## Sr$_{2}$CuCrO$_{3}$S (Pmmn, no. 59), FM configuration
PBEsol+U results
net magnetization: 0.38 Bohr magnetons per atom

## CaLa2RhO6 (R-3), -0.75% biaxial strain in the (0001) plane
r2SCAN results
net magnetization: 0.10 Bohr magnetons per atom

## Sr2VNbO6 (C2/m), spins alternating (001) planes
r2SCAN results
net magnetization: 0.00 Bohr magnetons per atom

## Cr$_{2}$ZrTiN$_{4}$ (C2/m, no. 12), FM configuration
r2SCAN-L results
net magnetization: 0.50 Bohr magnetons per atom